{"compound": "triclinic Mn₁₆AuCr₇O₃₂", "space_group": "P1̄, No. 2", "method": "HSE06", "remark": "the magnetic order is undecided", "total magnetic moment per atom [Bohr magnetons per atom]": 0.05}
{"compound": "orthorhombic ordered Ra₂Ge₀.₅Si₀.₅S₄", "space_group": "Pmc2₁, No. 26", "method": "r2SCAN+rVV10", "total magnetic moment per atom [Bohr magnetons per atom]": 0.00}
{"compound": "double perovskite Ba₂NiWO₆", "method": "r2SCAN+U+rVV10", "total magnetic moment per atom [Bohr magnetons per atom]": 0.00}
{"compound": "orthorhombic CuInSeS", "space_group": "I2₁2₁2₁, No. 24", "method": "r2SCAN", "total magnetic moment per atom [Bohr magnetons per atom]": 0.00}